Simulation summary

| crystal | space group | system | functional | remark | energy relative to the Pm order with 50% unlike pairs [meV/atom] |
|---|---|---|---|---|---|
| monoclinic Mo$_{4}$S$_{5}$Se$_{3}$ | Pm | Pm ordered phase, 25% dissimilar pairs | hybrid DFT (HSE06) | doubtful: it includes the strain energy of another functional's geometry | 6.056 |
| monoclinic Sn$_{4}$S$_{5}$Se$_{3}$ | Pm | Pm ordered phase, 54% dissimilar pairs | revTPSS | doubtful: it includes the strain energy of another functional's geometry | 0.712 |
| monoclinic MgZnGe$_{2}$O$_{4}$ | Pm | Pm ordered phase, 42% dissimilar pairs | DFT (PBE) | doubtful: it includes the strain energy of another functional's geometry | -80.03 |
| orthorhombic HfTaN | Pmn2$_{1}$ | Pmn21 ordered phase, 42% dissimilar pairs | optB88-vdW | doubtful: it includes the strain energy of another functional's geometry | 6.470 |
| InGa2As3 | Pm | Pm order with 44% unlike pairs | DFT (PBEsol) | - | -1.858 |
| monoclinic BAlSbAs | Cm | - | PBE+D3(BJ) | doubtful: it includes the strain energy of another functional's geometry | -37.94 |